DFT results

We ran HSE06 on a neutral V_Ge center (site 7 of 13) in ordered Sn₀.₁₈₇₅Ge₀.₈₁₂₅ (Cm, No. 8) (48-atom cell, Sn-rich) (remark: doubtful: it includes the strain energy of another functional's geometry) and found that its energy of formation is 2.60 eV. When a neutral V_O center in LuScB₂O₆ (R-3, No. 148) (40-atom cell, from the pure elements) is calculated with SevenNet-0 (machine-learned potential), the energy of formation is 6.75 eV.